[PET-MAD-S 1.6 (machine-learned potential)] Sb3As (R-3m), neutral As self-interstitial, +1.5% biaxial (0001) strain, 32-atom supercell, As-rich conditions: formation enthalpy = 1.2 eV
[PET-OMat-S (machine-learned potential)] Th2Ni17 (P6_3/mmc), neutral Ni vacancy (10-fold site), Th-rich case, periodic cell with 38 atoms: formation enthalpy = 1.3 eV